Simulation summary

Formula	Case	Theory	Remark	Surface stress along the cell's 6.08 Å edge (positive if tensile) [N/m]	Surface stress perpendicular to the cell's 6.08 Å edge (positive if tensile) [N/m]	Magnitude of the shear surface stress along the cell's 6.08 Å edge [N/m]
(-201)-oriented freestanding β-Ga2O3 (C2/m) film 6 cation layers thick	12.2 × 3.0 × 5.8 Å cell setting, 2×1 lateral supercell, uptake of 2 NH3 per 45 Å² of each surface	r2SCAN+rVV10	not checked against measurements	-0.64	-1.04	0.03